First-principles data

S5 Se3 V2 W2 (P3m1, #156) by r²SCAN+D3(BJ) → lattice parameter a 3.220 Å, c 24.95 Å
Al1 Na1 Se2(010) (C2/c, #15), 4.4 Å film by MS1 → ionization potential (IP) 5.99 eV
Mo1 V11 (Immm, #71) by PBEsol (remark: without LO-TO splitting) → ω_max(Γ) 282 cm⁻¹
Ni9 Sb1 Zn2 (P4/mmm, #123), neutral missing Sb atom, 48-atom cell, from the pure elements by SOGGA (remark: doubtful: it includes the strain energy of another functional's geometry) → formation energy 3.62 eV
Cr2 Ni1 S4(001) (C2/m, #12), 5.1 Å film by PBEsol → ⟨dNN⟩ 2.124 Å, film thickness t from the outermost nuclear positions 4.365 Å, smallest interatomic separation 2.058 Å
tungstic oxide (R-3c, #167) by r2SCAN (remark: doubtful: two programs disagree under PBEsol) → c 13.19 Å, ρ_calc 7.326 g/cc, ⟨dNN⟩ 1.906 Å [observed: WO3 (P21/c): density 7.27 g/cm³]
Rh5CuAl6 (Immm), (001) surface, 6.4 Å film by HSE06 (remark: doubtful: it includes the strain energy of another functional's geometry) → surface energy γ 1.77 J m-2
Hg3 S4 Sn1(100) (I-42m, #121), 15.0 Å film by r²SCAN+SOC (remark: doubtful: it includes the strain energy of another functional's geometry) → surface energy γ 0.21 J m-2
Mo1 Re1 S6 Ta1, neutral Mo on the S site (next to 1 Re and 2 Ta) in a sheet, 27-atom cell by r²SCAN+rVV10 (remark: doubtful) → ionization potential (IP) 5.46 eV
MgLaIr2Ge2 (P-3m1), (10-10) surface, 7.5 Å film by HSE06 → WF 4.71 eV
Pd4 Si1 (Fdd2, #43), Ga incorporated on the Si sublattice, 1 in 6 by r2SCAN (remark: doubtful: it includes the strain energy of another functional's geometry) → energy of substitution 0.90 eV
Sn3 Sr1 Ti1(11-20) (P63/mmc, #194), 6.9 Å film by HSE06 (remark: doubtful: it includes the strain energy of another functional's geometry) → surface energy γ 1.02 J m-2